- amorphous mixed oxide of indium, gallium and zinc in the atomic proportions 1:2:1, O atom (bonded to 3 In and 1 Zn; 3.38 Å from the defect) at an O vacancy holding one H (charge -1; as H on metal; the missing O was bonded to 3 Ga; nearest metals In at 1.6 Å, Zn at 1.7 Å, In at 2.6 Å, Ga at 2.7 Å and Zn at 3.9 Å): r²SCAN (remark: not checked against measurements; a learned potential made the glass; metals trap two of the electrons, and in HSE06 such forms are almost never as stable as charge +1; without the cell's charged background, about 0.2 eV higher per unit of positive charge; with the core hole its sign may differ) ΔE_B(O 1s, initial state) with respect to the pristine-film O average -0.10 eV, change in the atom's initial-state O 1s binding energy on introducing the defect -0.36 eV
- zinc-blende SiGe, P_Si–V_Si, an ordered alloy, charge 0, spin 1/2, about C1 symmetry, nucleus: P with 4 Ge at 2.38 to 2.44 Å, part of the defect, 4.58 Å from the atom with the most spin: PBEsol on HSE06 geometries (remark: the ground state is unsure) Voronoi spin population of the atom 0.004 electrons
- gaseous V(SMe)4: PBE0-D3(BJ) V-S bond length (central atom to ligand) 2.202 angstrom, IAO atomic charge at the V center 0.91 e, q_Bader(V), central atom 1.59 e
- RhH(PF3)4(g) + 1/8 (CH3)3CNH2(g) → Rh(s) + 4 PF3(g) + 1/2 CH4(g) + 1/8 NH3(g): ωB97M-V with measured sublimation enthalpies (remark: this method missed its lab check) reaction enthalpy at 298 K 1.18 eV
- hydroxylated m-HfO2(-111) with terminal and bridging OH coverages of 2.3 and 2.3 nm⁻², C atom (bonded to 2 F and 2 C; one of 4 alike) of intact adsorbed octafluorocyclobutane, coverage 0.76 per nm²: r2SCAN+rVV10 length of the shortest carbon–fluorine bond 1.33 angstrom, C-F bond length (max) 1.34 angstrom, C-C bond distance 1.57 angstrom, z − z(top heavy atom of the adsorbate-free surface) 3.2 angstrom
- amorphous ternary oxide containing gallium and zinc in a mole ratio of 2 to 1, O atom (bonded to 3 Ga; 2.69 Å from the defect) at an O vacancy holding two H (charge 0; as two H on metals; the missing O was bonded to 3 Ga; nearest metals Ga at 1.9 Å, Ga at 2.0 Å, Ga at 2.4 Å, Ga at 3.3 Å and Ga at 3.4 Å): r²SCAN (remark: such values missed their lab check; a learned potential made the glass) C_Q(¹⁷O) 5.98 MHz, EFG tensor asymmetry 0.26
- 4H-SiC, F_C–N_i, 4H polytype, charge +1, spin 1/2, on the hexagonal site of C, about Cs symmetry, nucleus: F with 1 Si at 1.62 Å, part of the defect, 1.96 Å from the atom with the most spin: HSE (remark: a lower, rearranged state exists; in a test radical the isotropic part was over 25% off the all-electron value) isotropic part of the fluorine-19 hyperfine coupling 548 MHz, ¹⁹F axial hyperfine parameter (A∥ − a_iso)/2 171 MHz
- a-Si3N4 with an areal density of 4.3 per nm² for NH2 and 4.3 per nm² for NH, reaction CoCp(CO)2 → CoC7H5O2* (in which the surface's Si-N bond parts; CoCp(CO)2 = dicarbonyl(cyclopentadienyl)cobalt), 1.16 nm² cell: r2SCAN+rVV10 (remark: this method missed its lab check on barriers; its edge-sharing tetrahedra may be unusually reactive; one patch of a glass that a learned potential made; the slab has a lower form) E_a from the adsorbed state 1.53 eV, TS energy relative to separated reactants 0.78 eV